DFT results

perovskite SrZrO3 with 1 Ga substituting for Zr and 1 H interstitial per 8 formula units, lowest in energy of the arrangements tried, cell shape and volume relaxed, space group P1 by r2SCAN+rVV10 (remark: not checked against measurements) → maximum displacement of oxygen atoms from their ideal sites 0.49 Å, average bond length at the H sites 0.982 Å, min. H bond length 0.982 Å, effective coordination number (ECoN) of H 1
La/W co-substituted rutile TiO2 (2 La and 1 W per 16 f.u., each replacing one Ti), lowest in energy of the arrangements tried, cell shape and volume relaxed, space group P1 by r2SCAN+rVV10 (remark: not checked against measurements; the rutile cell is partly reconstructed; the rutile cell can't hold a distortion that may lower it) → maximum displacement of oxygen atoms from their ideal sites 0.61 Å